DFT results

gallium zinc oxide (amorphous, 1 Ga per 2 Zn), O atom (neighbours Ga at 1.85 Å (which has 3 O), Ga at 1.88 Å (4 O), Zn at 2.01 Å (4 O); 2.07 Å from the defect) at an O vacancy (charge +1; the missing O was bonded to 1 Ga and 3 Zn; nearest metals Ga at 1.6 Å, Zn at 2.3 Å, Zn at 2.4 Å, Zn at 2.5 Å and Ga at 3.5 Å) | HSE06 on r2SCAN geometries (remark: not checked against measurements; a learned potential made the glass; this form is never the stable one in HSE06) | ¹⁷O isotropic hyperfine coupling constant: -24.5 MHz | principal ¹⁷O hyperfine coupling constant of smallest magnitude: -15.4 MHz | intermediate-magnitude ¹⁷O A-tensor principal component: -15.7 MHz | ¹⁷O hyperfine principal value (largest in magnitude): -42.5 MHz
reaction PdBr$_{2}$(g) + e⁻ → PdBr⁺(g) + Br(g) + 2e⁻ | PBE0-D3(BJ)//ωB97X-D3(BJ) (remark: not checked against measurements; includes a large, rough spin-orbit shift) | thermochemical threshold E$_{th}$(0 K): 11.07 eV
a-InGaZnO (In:Ga:Zn = 5:1:3), O atom (bonded to 3 In and 1 Zn at 1.95 to 2.33 Å), quenched structure 1, no defects | r2SCAN with semicore states (remark: such values missed their lab check; a learned potential made the glass) | ¹⁷O quadrupolar coupling constant C_Q: -2.65 MHz
polar orthorhombic (Pca21) HfO2 with uncompensated vacancies on 1.56% of the O sites, stress-free, Hf32O63 cell, single domain, axis 1 the long one and 3 along the polarization as counted from fluorite | GGA-PBEsol (remark: not checked against measurements) | C44: 91 GPa | C55: 93 GPa | C66: 134 GPa
otherwise H-terminated Si(001)-(2×1) with nonrebonded SB steps, reaction SiH2Cl2(g) → SiH2Cl* + Cl* (dissociative adsorption) at two neighbouring atoms of a step's edge (bare Si and bare Si), surface supercell of 4.73 nm² | HSE06-D3(BJ)//r2SCAN+rVV10 (remark: not checked against measurements) | energy of adsorption before reaction, with negative values for bound states: -0.53 eV | E(product) − E(separated reactants): -2.54 eV
gas-phase DI process e⁻ + HfF$_{4}$(CO) → 2e⁻ + HfF$_{4}$⁺ + CO | PBE0-D3(BJ)//ωB97X-D3(BJ) (remark: not checked against measurements) | thermochemical threshold E$_{th}$(0 K): 14.17 eV
SiOCH, modeled as methylated amorphous SiO$_{2}$ with 2.8 Si-CH$_{3}$ and 1.4 OH per nm², reaction C8H18O3P* + H2 → OctPO3H2 + H* at a full inhibitor layer of octylphosphonic acid (bound by OctPO3H2 + OH* → PC8H18O3* + H2O; 0.7 per nm²), lateral cell area 1.45 nm², under 10 Pa of gas | transition-state theory on r2SCAN+rVV10 (remark: this method missed its lab check on layers' densities and losses; crowded by its periodic images; one patch of a glass that a learned potential made; the slab may have a lower form) | log10 of the net rate per site in s⁻¹ at 150 °C, ignoring competing reactions: -14.8 | log10 of the net rate per site in s⁻¹ at 250 °C, ignoring competing reactions: -11.5 | log10 of the net rate per site in s⁻¹ at 350 °C, ignoring competing reactions: -9.2 | log10 of the net rate per site in s⁻¹ at 450 °C, ignoring competing reactions: -7.5
rutile TiO2, (001) film clamped to the lattice of WO2, space group I-4, the ideal rutile cell's axes a ≤ b | r2SCAN+rVV10 (remark: this method missed its lab check; r2SCAN+rVV10 missed a lab check of how strain shifts anatase's soft mode; undoped rutile TiO2 comes out much too soft) | soft TO mode frequency for E ∥ a: 143 1/cm | frequency of the soft mode polarized along b: 143 1/cm | wavenumber of the soft transverse optical phonon polarised along c: 211 1/cm | soft-mode dielectric strength normalised to the sum over all polar phonons (E ∥ a): 0.45 | Δε$_{soft}$/ε$_{ion}$ along b: 0.45 | soft-mode fraction of the ionic dielectric constant along c: 0.42
atomic H adsorbed on Pt(111), with a quarter layer of O in fcc hollows (2×2), adsorbate surface density 0.94 × 10¹⁸ m⁻² | r2SCAN+rVV10 (remark: not checked against measurements; the program warned about an electronic state) | binding energy to the surface (negative if bound): -2.81 eV | E$_{ads}$ (vs. ½ H$_{2}$): -0.48 eV
clean (001)-oriented slab of monoclinic HfO$_{2}$, etch step Cl2(g) → Cl (on 1 Hf and 1 O) + Cl (on 2 Hf) (Cl2 breaking its Cl-Cl bond), cell area 1.06 nm² | HSE06-D3(BJ)//r2SCAN+rVV10 (remark: not checked against measurements; the surface is metastable, as it has a lower form) | energy of adsorption before the reaction step (negative if bound): -0.70 eV | energy of the product relative to the separated reactants: -2.00 eV
MgO (rock salt), (001) film clamped to the lattice of NbN, space group I4/mmm, pseudocubic axes a ≤ b, single domain at 0 K and fixed strain | r2SCAN+rVV10 with PBEsol's Born charges and ε∞ (remark: not checked against measurements; r2SCAN+rVV10 misses the rise in permittivity seen in real (Be,Mg)O films) | through-thickness large-signal dielectric constant κ for a ±1 MV/cm field swing: 6.74 | induced polarization along the film normal at E = 1 MV/cm: 0.51 μC/cm² | energy-storage density W at 1 MV/cm normal to the film: 0.25 J/cm³
theta-phase CuAl$_{2}$, (112)[1-10] symmetric tilt GB, Co on Al site, solute concentration at the boundary of 1 atom/0.83 nm² | GGA-PBEsol (remark: not checked against measurements; a lower, rearranged form isn't counted) | E$_{seg}$ at the most stable segregation site, relative to a substitutional site in bulk CuAl$_{2}$ (negative if bound): -1.36 eV
a-InGaZnO (In:Ga:Zn = 1:3:6), Zn atom (bonded to 4 O; 3.01 Å from the defect) at interstitial H (charge +1; as a hydroxyl; nearest metals Zn at 2.4 Å, Ga at 2.5 Å, Zn at 2.6 Å, Zn at 2.8 Å and Zn at 2.9 Å) | r²SCAN (remark: such values missed their lab check; a learned potential made the glass) | ⁶⁷Zn quadrupolar coupling constant C_Q: 13.4 MHz | asymmetry parameter η of the electric field gradient tensor: 0.15
reaction CO2* → CO* + O* on Si-terminated CoSi2(111) precovered with 3.6 CO per nm², A = 1.12 nm² | optB88-vdW//rev-vdW-DF2 (remark: not checked against measurements) | reaction energy E$_{rxn}$, non-interacting separate adsorbates: 0.48 eV
reaction Ir(EtCp)(CO)2* → Ir(cyclo[C(CHCH3)CHCHCHCH])(CO)2* + H* on Ir(111) | r2SCAN+rVV10//rev-vdW-DF2 (remark: this method puts whole depositions too far uphill) | reaction energy E$_{rxn}$, non-interacting separate adsorbates: -0.85 eV
AlHFCl⁻(g) → AlHF(g) + Cl⁻(g) | ωB97M-V//ωB97X-D3(BJ) (remark: not checked against measurements) | 0 K dissociation energy: 2.19 eV
AsH$_{3}$⁺ + Al + 2e⁻ fragmentation channel of gas-phase Al(AsH$_{3}$) under electron ionization | ωB97M-V//ωB97X-D3(BJ) (remark: not checked against measurements) | thermochemical threshold E$_{th}$(0 K): 9.87 eV
Σ57 (445)[1-10] symmetric tilt grain boundary in CsCl-type RuAl | GGA-PBEsol (remark: not checked against measurements) | separation energy: 4.39 J/m²
gaseous AlH3(OMe2)⁻, doublet, in loosely held pieces, anion of: (dimethyl ether)trihydridoaluminium | ωB97X-D3(BJ) (remark: the ion is at best metastable) | smallest Al–H separation: 1.635 angstrom | r(Al-O): 4.744 angstrom
bare Mo(110), reaction Mo(cht)(CO)3 → Mo(cht)(CO)2* + CO* (Mo(cht)(CO)3 = tricarbonyl(cycloheptatriene)molybdenum) at a full inhibitor layer of butanal (bound by butanal → C4H7O* + ½ H2; 5.9 per nm²), 1.54 nm² cell, gas at 10 Pa | transition-state theory on r2SCAN+rVV10 (remark: not checked against measurements; from a constrained structure, not a true saddle; the final products' energy is unknown; with estimated vibrations) | log10 of the net rate per site in s⁻¹ at 150 °C, ignoring competing reactions: -53.3 | log10 of the net rate per site in s⁻¹ at 250 °C, ignoring competing reactions: -44.0 | log10 of the net rate per site in s⁻¹ at 350 °C, ignoring competing reactions: -37.6
diamond (carbon), Cu$_\text{C}$, charge -2, spin 1/2, about Cs symmetry, nucleus: C with 3 C at 1.49 to 1.50 Å and 1 Cu at 1.79 Å, 1.79 Å from the atom with the most spin | HSE | isotropic HFCC for ¹³C: 92.1 MHz | ¹³C anisotropic hyperfine parameter b (A∥ = a + 2b): 34.2 MHz | atomic spin population (Voronoi partitioning): 0.277 electrons | integrated s spin density inside the atomic PAW sphere: 0.018 electrons | p-projected spin magnetization within the atom's PAW sphere: 0.181 electrons
(111) surface of copper, initially bare, with 9.1 fluorine atoms added per square nanometer, recoil ejection of CuF from the surface, kick along the outward normal to the group CuF as a whole with ligands that it shared with its neighbours, which has 9 Cu-Cu, 1 Cu-F and 2 F-Cu bonds to the surface and whose Cu lies 1.33 Å below the highest atom, 0.66 nm² cell at 0 K, one trajectory after a recoil of 6.213 eV | r2SCAN molecular dynamics (remark: may be off, as the trajectory didn't conserve energy well) | largest slab-atom displacement at the moment the ejected CuF comes clear: 0.32 angstrom
clean Al-terminated Ru$_{2}$Al$_{3}$(101) surface (Os$_{2}$Al$_{3}$-type structure), cut with its top layer 0.58 Å above the next (Al) layer, termination variant 1, primitive surface cell | LAK + Boltzmann transport (remark: the same calculation in r2SCAN missed its lab check on pure metals) | diffuse scattering fraction 1 - p (0 for specular scattering): 1.031 | direction-averaged (ρ − ρ$_{bulk}$)·d per surface of a thick film: 46.70 μΩ cm nm | Δρ·d per surface, thick-film limit, I ∥ [010]: 5.53 μΩ cm nm | Δρ·d per surface, thick-film limit, I ∥ [10-1]: 88.01 μΩ cm nm | unrelaxed 1 − p, with p the Fuchs specularity parameter (0 for specular reflection): 1.047 | resistivity increase due to surface scattering times film thickness, per surface, for thick films with specularity set to zero: 45.31 μΩ cm nm
interstitial Ti inside the layer in free-standing monolayer 1T-HfS2 | r2SCAN+rVV10 (remark: the same atoms are lower as another defect; such values missed their lab check) | ε(2+/+) − E$_{v}$: 0.87 eV | E$_{c}$ − ε(2+/+): 0.76 eV | (+2/+1) transition level referenced to vacuum: -5.84 eV